{"compound": "C11b-phase WSi2 bicrystal boundary of symmetric tilt type, with grain boundary plane (501) and rotation axis [010]", "method": "RPBE", "remark": "not checked against measurements", "work of separation [J m-2]": 3.31}
{"compound": "Cd-substituted ZnO in the rocksalt structure (Cd cation-site fraction 50%)", "system": "stress-free, one quasi-random Zn24Cd24O48 cell", "method": "r2SCAN+rVV10", "remark": "not checked against measurements; an electronic state is unsure", "unit-cell dimension a [angstrom]": 4.498}